## N on O's site near the interface of amorphous SiO2 on amorphous InGaZnO4, 1.3 Å into the amorphous InGaZnO4 from interface 1, at a site bonded to 1 Ga + 2 In
HSE results
remark: one site in one model; this method missed its lab check
isotropic 14N hyperfine splitting constant of the atom bearing the most spin density, in the +2 charge state: 42.4 MHz